When the overall ALD reaction MoO2Br2(g) + 3 HCOOH(g) → Mo(s) + 3 CO2(g) + 2 HBr(g) + 2 H2O(g) is calculated with ωB97M(2) with measured sublimation enthalpies (remark: the same calculation in ωB97M-V missed its lab check), the reaction enthalpy at 298 K is -0.45 eV.
We ran PBE0-D3(BJ)//ωB97X-D3(BJ) on the gas-phase dissociative ionization e⁻ + Mo(CO)2(PMe3) → Mo(CO)2 + PMe3⁺ + 2 e⁻ (remark: not checked against measurements; a ground state's spin is unsure) and found that its thermochemical threshold energy at 0 K is 10.09 eV.
When the (-201) TB in monoclinic ZrO2 is calculated with DFT (PBEsol) (remark: from thin grains and few k-points, so it can be tenths of an eV off), the highest occupied level relative to the bulk valence band maximum is -0.06 eV and the lowest empty level relative to the bulk conduction band minimum is 0.09 eV.
When TiCl4(ads) on TiN(111) with oxygen termination (1 ML, next nitrogen sites) and an H:O ratio of 1:3 in the terminating layer, H being bound to O (molecular adsorbate, areal density 1.08 nm⁻²) is calculated with r2SCAN+rVV10 (remark: not checked against measurements; an idealized termination), the adsorption energy (negative if bound) is -0.91 eV.
When interfacial Mg in the Cu(111)/SiO2(0001) coincidence interface (crystalline SiO2, α-quartz structure, O-terminated) (areal solute density 1/0.66 nm⁻², commensurate 4:1 surface cells, θ = 0°, ε(SiO2) = 2.8%, 2.8%) is calculated with r2SCAN meta-GGA (remark: not checked against measurements; an idealized interface, with no sites tried inside the SiO2; the conductor would break within itself first; the bare oxygen-rich face may have a lower form), the free-surface segregation energy from a substitutional site in bulk Cu (negative if bound) (solute on the Cu fracture surface) is -0.94 eV.
We ran r2SCAN+rVV10//rev-vdW-DF2 on SiCl2SiCl3 adsorbed on Si-terminated CoSi2(111) precovered with 2.0 Co(Cp) per nm² (surface cell area 1.49 nm²) (remark: the same calculation in rev-vdW-DF2 missed its lab check on clean surfaces; the clean surface's cell may differ in width) and found that its change in adsorption energy from the clean surface (positive if weaker) is -0.43 eV.
When a C atom (in CH3; bonded to 3 H, and to 3 W of the surface; one of 2 alike) of reacted InMe3 (split into CH3In (on W) and 2 × CH3 (on W)) on clean (110) surface of tungsten (surface coverage 0.88 nm⁻²) is calculated with r2SCAN+rVV10 (remark: other products may be lower), the shortest bond length C-H is 1.11 Å, the longest bond length C-H is 1.12 Å, the shortest bond length C-W (to the surface) is 2.28 Å, the longest bond length C-W (to the surface) is 2.43 Å and the height above the adsorbate-free surface's top heavy atom is 1.7 Å.
When an O atom (bonded to 1 In and 2 Zn; 3.60 Å from the defect) at interstitial H (charge -1; as a hydroxyl; nearest metals Zn at 2.1 Å, In at 2.4 Å, Zn at 2.5 Å, Zn at 2.6 Å and Zn at 2.9 Å) in amorphous indium gallium zinc oxide with an atomic ratio of In:Ga:Zn = 5:1:6 is calculated with r2SCAN meta-GGA (remark: such values missed their lab check; a learned potential made the glass; the structure isn't a minimum in HSE06; it may ionize in a larger cell; metals trap two of the electrons, and in HSE06 such forms are almost never as stable as charge +1; includes a lasting rearrangement of the glass; the sign means little, as η is near 1), the quadrupole coupling C_Q of ¹⁷O is 4.14 MHz and the field-gradient asymmetry η is 0.92.
We ran HSE06-D3(BJ)//r2SCAN+rVV10 on SiCl4 adsorbed on H-terminated Si(100)-(2×1), one H per surface dimer atom (1.18 nm² supercell) (remark: not checked against measurements) and found that its molecular adsorption energy (negative if bound) is -0.46 eV.
When rutile TiO2 with 2 Sc for Ti and 1 O vacancy in 16 formula units (lowest arrangement found, stress-free, space group P1, the ideal rutile cell's axes a ≤ b) is calculated with PBEsol on r2SCAN+rVV10 geometries (remark: this method missed its lab check; the rutile cell can't hold a distortion that may lower it), the optical permittivity along a is 6.45, the optical permittivity along b is 6.44 and the optical permittivity along c is 7.53.
We ran LC-ωPBE-D3(BJ)/SMD//B3LYP-D4 on the aqueous reaction H3PO4 + Zn(OH)(OIn(OH)2(H2O))(H2O)2 → Zn(OH)(OP(O)(OH)2)(H2O)2 + In(OH)3(H2O) (1 M in pure H2O, no dissociation, no explicit solvent waters) (remark: checked against only a few measurements) and found that its Gibbs energy of reaction at 25 °C is -15.5 kJ/mol.
When HCHO/C54-TiSi2(131) (Si/Ti-terminated, axis convention a < b < c) is calculated with detailed balance with unit sticking on rev-vdW-DF2 (remark: this method missed its lab check on binding energies), the log10 of the desorption rate constant in s⁻¹ (200 °C) is -6.4, the log10 of the desorption rate constant in s⁻¹ (300 °C) is -2.3 and the log10 of the desorption rate constant in s⁻¹ (400 °C) is 0.5.
We ran ωB97M-V//ωB97X-D3(BJ) on gaseous Zn(NEt2) (name: (diethylamido)zinc) (remark: not checked against measurements; the ion is at best metastable) and found that its adiabatic ionization energy is 7.10 eV.
We ran RPBE//rev-vdW-DF2 on the reaction CCHCHCCHCHC* → CCHCHCCHCC* + H* on Rh(211) (remark: not checked against measurements) and found that its reaction energy (each species adsorbed separately) is 0.77 eV.
We ran RPBE//rev-vdW-DF2 on SiCl3CH3* → SiCl2CH3* + Cl* on the Si-terminated Mo3Si(110) surface and found that its energy of the transition state relative to the gas-phase reactant is 1.03 eV.
When gaseous Ca(O2CH) (name: (formato)calcium) is calculated with CCSD(T)//ωB97X-D3(BJ) (remark: not checked against measurements), the vertical ionization energy is 5.60 eV, the adiabatic ionization energy is 5.47 eV, the vertical electron affinity is 0.85 eV, the adiabatic electron affinity is 0.90 eV and the anion vertical detachment energy is 0.96 eV.
We ran one-shot HSE06 on r2SCAN+rVV10 orbitals and geometries on a free-standing (-111) film of 6 cation layers cut from monoclinic (P21/c) HfO2 (bare, doped with 2 Gd for Hf and 1 O vacancy per 44 Å² cell, dopants in the outermost cation layer) (remark: the same calculation in r2SCAN+rVV10 missed its lab check) and found that its segregation energy from the film's middle (negative if favorable) is -1.220 eV per Gd.
We ran CCSD(T)//ωB97X-D3(BJ) on the gas-phase dissociative ionization e⁻ + WO2Br2 → WO2Br + Br⁺ + 2 e⁻ (remark: not checked against measurements; some of this molecule's thresholds have a large triples correction) and found that its thermochemical threshold energy at 0 K is 15.60 eV.
When a Zn atom (bonded to 3 O; to 4 O without the defect; 2.56 Å from the defect) at an O vacancy holding one H (charge +1; as H on metal; the missing O was bonded to 1 Ga and 3 Zn; nearest metals Ga at 1.7 Å, Zn at 2.0 Å, Zn at 2.3 Å, Zn at 2.6 Å and Ga at 3.8 Å) in a-InGaZnO4 (low density, 4.75 g/cc) is calculated with r2SCAN meta-GGA (remark: not checked against measurements; a learned potential made the glass; without the cell's charged background, about 0.2 eV higher per unit of positive charge; with the core hole its sign may differ), the initial-state Zn 1s binding-energy shift (relative to its element's mean in the defect-free film) is 0.74 eV and the initial-state Zn 1s binding-energy shift (relative to the same atom without the defect) is 0.92 eV.
When the etch step (*O)3SiF + HF(g) + HF(g) → (*O)2SiF2 + *OH + HF(g) (HF breaking the Si-O back bond, with a second HF as the proton's relay) on amorphous SiO2 with 1.4 free OH per nm² (at the Si that starts bonded to F at 1.58, O at 1.62, O at 1.64 and O at 1.66 Å, whose 1.66 Å bond breaks, 1.45 nm² cell) is calculated with r2SCAN+rVV10 (remark: this method missed its lab check on barriers; one patch of a glass that a learned potential made; one site of one small amorphous model; the surface is metastable, as it has a lower form), the transition-state energy (relative to the separated reactants) is -0.40 eV and the reverse barrier (from the adsorbed products) is 1.89 eV.
When the aqueous conversion of [CeCl(H2O)7]²⁺ (dodecahedral, doublet) to [CeCl(H2O)6]²⁺ (capped trigonal prismatic, doublet) (stoichiometry completed with H₂O(l)) is calculated with PBE0-D3(BJ)/SMD//B3LYP-D4 with no outer waters (remark: not checked against measurements), the standard Gibbs energy change at 25 °C is 5.6 kJ/mol.
When the reaction N-H* + RuO4 → N-RuO3(OH)* on β-Si3N4(0001) with 6.0 OH and 6.0 NH per nm² (1.50 nm² cell, gas at 10 Pa) is calculated with transition-state theory on optB88-vdW//r2SCAN+rVV10 (remark: r2SCAN+rVV10 missed its lab check on sticking probabilities; a lower path may exist; the product can fall back, so it assumes a further step that takes 1 s; the slab has a lower form; with estimated vibrations), the log10 of the net rate per site in s⁻¹, ignoring competing reactions (150 °C) is -28.0, the log10 of the net rate per site in s⁻¹, ignoring competing reactions (250 °C) is -25.0, the log10 of the net rate per site in s⁻¹, ignoring competing reactions (350 °C) is -23.0 and the log10 of the net rate per site in s⁻¹, ignoring competing reactions (450 °C) is -21.5.
When an isolated pair of neutral B and Os atoms (lowest electronic state found, relative to the separate atoms) is calculated with scalar-relativistic CCSD(T) (remark: not checked against measurements), the interaction energy (0.5 Å apart) is 589.3 eV and the interaction energy (0.6 Å apart) is 329.0 eV.
We ran PBE0-D3(BJ)/SMD//B3LYP-D4 on acid hydrolysis of the Si–N bond in the silicon nitride cluster model Si(NH2)2F-NHSiH3 by H3O⁺ in aqueous solution (explicit solvation by 3 further H2O, 1 mol dm⁻³ etchant, by an associative mechanism) (remark: this method missed its lab check; probably overstates the barrier, as another protonated group would leave first; ωB97M-V's Si-N barriers are far below those from measured etch rates) and found that its Gibbs energy barrier at 25 °C (largest rise from the reactants or any minimum reached first) is 30.3 kJ/mol and its log10 of the Eyring rate per bond in s⁻¹ (25 °C, 1 mol/L of etchant) is 7.5.
We ran r2SCAN meta-GGA on an O atom (bonded to 1 In and 3 Zn; 2.79 Å from the defect) at an O vacancy holding two H (charge +2; as one H on metal and a hydroxyl; the missing O was bonded to 1 In, 1 Ga and 1 Zn; nearest metals Ga at 1.8 Å, Zn at 2.1 Å, In at 2.1 Å, Ga at 3.0 Å and Zn at 3.6 Å) in amorphous indium gallium zinc oxide with an atomic ratio of In:Ga:Zn = 2:1:1 (remark: not checked against measurements; a learned potential made the glass; includes a lasting rearrangement of the glass; without the cell's charged background, about 0.2 eV higher per unit of positive charge; with the core hole its sign may differ) and found that its initial-state O 1s binding-energy shift (relative to its element's mean in the defect-free film) is 0.10 eV and its initial-state O 1s binding-energy shift (relative to the same atom without the defect) is 0.07 eV.
When an N atom (bonded to 2 C and Si) of intact adsorbed SiH3(NiPr2) on am-HfO2 with a surface OH concentration of 6.7 per nm² (surface coverage 0.84 nm⁻²) is calculated with HSE06 ΔSCF on r2SCAN+rVV10 geometries (remark: its lab check passed, but had no case like this; one small patch, and a learned potential made the glass), the core-level N 1s binding energy (from the vacuum level of the adsorbate-free surface, calibrated to one measured line) is 403.04 eV.
When the etch reaction LaCl3(s) + 2 PMe3(g) → LaCl3(PMe3)2(g) of bulk LaCl3 (space group P63/m) is calculated with ωB97M-V//r2SCAN+rVV10 (remark: only r2SCAN+rVV10 has a lab check's verdict), the overall reaction energy per atom removed is 1.57 eV.
We ran PBE0-D3(BJ) on the gas-phase reaction Cr(CO)5(NMe3) → Cr(CO)5 + NMe3 (remark: this method missed its lab check) and found that its bond dissociation enthalpy at 298 K is 123.0 kJ/mol and its reaction entropy at 298 K and 1 bar is 189 J/(mol K).
When lone Sn atom on a substrate-free pristine 1T-SnS2 single layer (adsorption minimum, periodically repeated 48-atom sheet) is calculated with HSE06+rVV10 on r2SCAN+rVV10 geometries, the highest filled level relative to the vacuum (on the atom's side) is -5.19 eV and the lowest empty level relative to the vacuum (on the atom's side) is -4.49 eV.
When interstitial H in 2H-WSe2 (space group P63/mmc) (2H polytype, at the measured lattice, charge +1, D3h symmetry, atom: the defect's H, with 3 W as neighbours) is calculated with r2SCAN meta-GGA, the on-site force constant (stiffest axis, with all other atoms held) is 6.77 eV/Å², the on-site force constant (middle axis, with all other atoms held) is 6.72 eV/Å², the on-site force constant (softest axis, with all other atoms held) is 2.30 eV/Å² and the harmonic zero-point energy with H less that with D is 63 meV.
When a CuInP2S6-type monolayer of CuInP2S6 (at +4% biaxial strain, in a form with the mobile ion in the middle plane, moved towards the other metal, on the polar form's lattice) is calculated with DFT (PBEsol) (remark: not checked against measurements), the energy relative to the polar form is 214.65 meV per 10-atom cell.
We ran HSE06 on r2SCAN geometries on copper interstitial in amorphous AlN (lowest-energy site per supercell, averaged over supercells) (remark: not checked against measurements; a learned potential made the glass; a charge between them is left out, as it didn't stay on the guest) and found that its transition level above valence band (+1/-1) is 2.61 eV.